First-principles data

In2SnBr6 in R3 / r2SCAN+rVV10 / computed band gap 2.17 eV
Hf6PtAu in Pm-3, no. 200 / r2SCAN / states at Fermi level with spin-orbit coupling 0.90 per eV per atom
HgGa2Se3S in P1 / HSE06 / computed least direct gap 2.05 eV / computed band gap with spin-orbit coupling 1.95 eV / computed least direct gap with spin-orbit coupling 1.95 eV
La2PdAu3Ge4 in P-4m2 / r2SCAN / colour CIELAB (L*) 78 / colour CIELAB (a*) -1 / colour CIELAB (b*) 3 / colour CIELAB (C*) 3
Y6IrSb2 in P-62m, no. 189 / r2SCAN+rVV10 / electrons per atom (filled shells, Y 4d) 2.1 / band centre from the Fermi level (filled shells, Y 4d) -1.97 eV / electrons per atom (filled shells, Ir 5d) 8.0 / band centre from the Fermi level (filled shells, Ir 5d) -2.73 eV / electrons per atom (filled shells, Sb 5s) 1.5 / band centre from the Fermi level (filled shells, Sb 5s) -9.90 eV
C12H6O2Br4 in C2, no. 5 / r2SCAN+rVV10 / electron density of states mass 5.2 m_e / effective density of conduction states at 300 K 3e+20 per cm³ / distance to the next conduction band 0.00 eV / hole mass 1.9 m_e / hole density of states mass 2.6 m_e / effective density of valence states at 300 K 1e+20 per cm³
Cu3S2Cl2 in P2/m, no. 10 / r2SCAN / formation energy -0.46 eV per atom
double perovskite La2NiIrO6 / r2SCAN+U shifted to the HSE06 gap / refractive index at 589 nm (along b) 1.74 / refractive index at 589 nm (along c) 1.88 / refractive index at 589 nm (perpendicular to the bc plane) 1.93
NbVCo2 in P4/mmm, no. 123 / r2SCAN / formation energy -0.12 eV per atom
Ca2AuIn in P4/mmm, no. 123 / r2SCAN / states at the Fermi level per eV per atom of its element (Ca 3d) 0.48 / states at the Fermi level per eV per atom of its element (Au 5d) 0.057 / states at the Fermi level per eV per atom of its element (In 5s) 0.052 / states at the Fermi level per eV per atom of its element (In 5p) 0.73
Mn2Co3Ge in Cmmm / r2SCAN / mean Bader charge (Mn) 0.53 e / mean Bader charge (Co) -0.35 e / mean Bader charge (Ge) -0.03 e
CsCmSiS4 in Pnma, no. 62 / r2SCAN+rVV10 / sizes of spin moments (with spin-orbit coupling, Cm) 6.55 μB
Sc3RuRh2Ge3 in Amm2, no. 38 / r2SCAN / reflectance (450 nm) 49 % / reflectance (550 nm) 44 % / reflectance (633 nm) 46 % / reflectance (650 nm) 48 %
MgSbF5 in P21/c / r2SCAN / electron mass (at 19° from the normal to the ab plane) 0.87 m_e / electron mass (along b) 0.98 m_e / electron mass (at 19° from a) 1.0 m_e
RbHg5Cl11 in C2/m, no. 12 / r2SCAN+rVV10 / field gradient Vzz (Rb) -3.46 ×10²¹ V/m² / field gradient's asymmetry (Rb) 0.59 / quadrupole coupling size (Rb) 11.2 MHz / highest NQR line (Rb) 5.90 MHz
SeS2 in C2, no. 5 / r2SCAN+rVV10 / volume 25.4 Å³ per atom
Zr2Ni3Zn9 in C2/c, no. 15 / r2SCAN / nearest neighbours (Ni–Zn) 2.38 Å / nearest neighbours (Zr–Zn) 2.83 Å
Hf6GeAs3P2 in C2/m / r2SCAN / permittivity at 633 nm (ε1) 2.5 / permittivity at 633 nm (ε2) 14
Ba2FeAs2 in Ibam, no. 72 / r2SCAN+rVV10 / nearest neighbours (Fe–As) 2.53 Å / nearest neighbours (Ba–Fe) 3.29 Å
U2PuN3 in Immm / r2SCAN / states at the Fermi level per eV per atom of its element (U 6d) 0.18 / states at the Fermi level per eV per atom of its element (U 5f) 1.03 / states at the Fermi level per eV per atom of its element (Pu 6d) 0.16 / states at the Fermi level per eV per atom of its element (Pu 5f) 1.07 / states at the Fermi level per eV per atom of its element (N 2p) 0.024
HfZn16 in Cmcm, no. 63 / r2SCAN / formation energy -0.07 eV per atom
Sc2Ni3Rh3 in Pmmm, no. 47 / r2SCAN / shear modulus 71.4 GPa / Young's modulus 188 GPa / Poisson ratio 0.32 / density 8.68 g/cm³ / hydrostatic bulk modulus 174 GPa / universal anisotropy index 1.2
SrCuIn2 in Cmcm, no. 63 / r2SCAN / field gradient Vzz (Sr) 3.85 ×10²¹ V/m² / field gradient's asymmetry (Sr) 0.78 / quadrupole coupling size (Sr) 28.4 MHz / highest NQR line (Sr) 4.49 MHz / field gradient Vzz (Cu) -1.37 ×10²¹ V/m² / field gradient's asymmetry (Cu) 0.34
SrAlSi2 in Pnma, no. 62 / r2SCAN / resistivity times mean free path along worst axis 124 ×10⁻¹⁶ Ω m²